First-principles data

r²SCAN+U gives cobalt chromium fluoride (CoCrF₅) (#71) a quadrupole coupling size (Cr) of 2.28 MHz and a highest NQR line (Cr) of 1.26 MHz.

r²SCAN+rVV10 predicts that potassium thallium bismuth chloride (KTl₂BiCl₆) (#146) has a quadrupole coupling size (Bi) of 9.37 MHz and a highest NQR line (Bi) of 1.56 MHz.

r2SCAN predicts that scandium manganese ruthenium germanide (Sc₃Mn₂RuGe₃) (#38) has a quadrupole coupling size (Ru) of 32.2 MHz and a highest NQR line (Ru) of 9.65 MHz.

r²SCAN+rVV10 gives KCaGeCl₅ (#15) a quadrupole coupling size (Ca) of 2.23 MHz, a highest NQR line (Ca) of 0.465 MHz, a field gradient Vzz (Ge) of -5.21 ×10²¹ V/m², a field gradient's asymmetry (Ge) of 0.05, a quadrupole coupling size (Ge) of 24.7 MHz and a highest NQR line (Ge) of 4.12 MHz.

r²SCAN+rVV10 predicts that KGdSiSe₄ (#4) has a quadrupole coupling size (Gd) of 218 MHz, a highest NQR line (Gd) of 118 MHz, a field gradient Vzz (Si) of -0.82 ×10²¹ V/m² and a field gradient's asymmetry (Si) of 0.61.

r2SCAN gives the Sc-Pd-Au compound ScPdAu (#107) a quadrupole coupling size (Pd) of 103 MHz and a highest NQR line (Pd) of 30.8 MHz.

r²SCAN+rVV10 predicts that Ba₂Ca₂P₂Se (#139) has a quadrupole coupling size (Ca) of 5.89 MHz, a highest NQR line (Ca) of 1.25 MHz, a field gradient Vzz (P) of -3.97 ×10²¹ V/m², a field gradient's asymmetry (P) of 0.00, a field gradient Vzz (Se) of 4.86 ×10²¹ V/m² and a field gradient's asymmetry (Se) of 0.00.

r²SCAN+rVV10 predicts that NaAlTeS (#9) has a quadrupole coupling size (S) of 10.1 MHz and a highest NQR line (S) of 5.68 MHz.

r2SCAN gives BaMg4Ge2 (P42/mnm) a quadrupole coupling size (Mg) of 3.49 MHz, a highest NQR line (Mg) of 1.01 MHz, a field gradient Vzz (Ge) of 7.46 ×10²¹ V/m², a field gradient's asymmetry (Ge) of 0.37, a quadrupole coupling size (Ge) of 35.4 MHz and a highest NQR line (Ge) of 5.83 MHz.

r2SCAN gives the Nb-Ni-Pt compound NbNiPt₅ (#123) a quadrupole coupling size (Ni) of 13.3 MHz and a highest NQR line (Ni) of 6.64 MHz.

r2SCAN gives CaPt2O6 (P-31m) a quadrupole coupling size (O) of 6.20 MHz and a highest NQR line (O) of 1.73 MHz.

r2SCAN gives the V-Co-Ir compound V₄CoIr₃ (#139) a quadrupole coupling size (Co) of 14.9 MHz and a highest NQR line (Co) of 3.13 MHz.

r2SCAN predicts that Hf₂Pd₂Cu₂InGa (#115) has a quadrupole coupling size (Cu) of 2.86 MHz, a highest NQR line (Cu) of 1.56 MHz, a field gradient Vzz (In) of 0.48 ×10²¹ V/m², a field gradient's asymmetry (In) of 0.00, a quadrupole coupling size (In) of 8.90 MHz and a highest NQR line (In) of 1.48 MHz.

r²SCAN+U predicts that strontium chromium uranium oxide (Sr₂CrUO₆) (#14) has a quadrupole coupling size (Cr) of 0.518 MHz and a highest NQR line (Cr) of 0.270 MHz.

r²SCAN+U predicts that Na₂Cu₂PoO₆ (#12) has a quadrupole coupling size (Cu) of 73.0 MHz, a highest NQR line (Cu) of 36.6 MHz, a field gradient Vzz (Po) of 20.3 ×10²¹ V/m² and a field gradient's asymmetry (Po) of 0.98.

r²SCAN+rVV10 predicts that sodium lanthanum tin sulfide (Na₃La₃SnS₈) (#166) has a quadrupole coupling size (La) of 49.4 MHz, a highest NQR line (La) of 10.6 MHz, a field gradient Vzz (Sn) of -1.21 ×10²¹ V/m² and a field gradient's asymmetry (Sn) of 0.00.